Simulation summary

| formula | symmetry | theory | calculated band gap [eV] |
|---|---|---|---|
| Se1 Te1 W1 | #12 | HSE06+D3 | 0.00 |